1. TiTeSe (P3m1): r2SCAN+rVV10 DOS at the Fermi level 0.34 per eV per atom